Simulation summary

crystal	space group	system	theory	remark	result
boron nitride	No. 216	(H$_{i}$ + H$_{i}$) complex, charge +1, spin 1/2, about C3v symmetry, nucleus: N with 4 B at 1.56 to 1.61 Å and 1 H at 1.68 Å, 1.68 Å from the atom with the most spin, mean of 3 alike	DD-PBE0 on HSE06 geometries	this charge is never the stable one	¹⁴N Fermi contact hyperfine constant 15.4 MHz; dipolar hyperfine coupling T of ¹⁴N (A∥ = A$_{iso}$ + 2T) 3.90 MHz; ¹⁴N nuclear quadrupole coupling constant -0.58 MHz; atomic spin population (Voronoi partitioning) 0.063 electrons
aluminum nitride	-	(Y$_{Al}$ + V$_{N}$) complex, charge -1, spin 1, about Cs symmetry, nucleus: N with 4 Al at 1.87 to 1.94 Å, 3.56 Å from the atom with the most spin, mean of 2 alike	DD-PBE0 on HSE06 geometries	the ground state is unsure	¹⁴N Fermi contact hyperfine constant 13.7 MHz; dipolar hyperfine coupling T of ¹⁴N (A∥ = A$_{iso}$ + 2T) 1.28 MHz; ¹⁴N nuclear quadrupole coupling constant -0.22 MHz; atomic spin population (Voronoi partitioning) 0.064 electrons
gallium nitride	-	(Al$_{Ga}$ + Be$_{Ga}$) complex, charge 0, spin 1/2, about Cs symmetry, nucleus: N with 1 Al at 1.90 Å and 3 Ga at 1.96 Å, 2.91 Å from the atom with the most spin	r2SCAN on HSE06 geometries	in a test radical the isotropic part was over 25% off the all-electron value	¹⁴N Fermi contact hyperfine constant 4.87 MHz; dipolar hyperfine coupling T of ¹⁴N (A∥ = A$_{iso}$ + 2T) 2.66 MHz